When Ga₃Al₄N₃As₄ in #44 is calculated with PBEsol, the mean atomic volume is 16.9 Å³/atom.

We ran HSE06 on Pt10AlGaAs2 in I4/mmm and found that its mean atomic volume is 15.5 Å³/atom.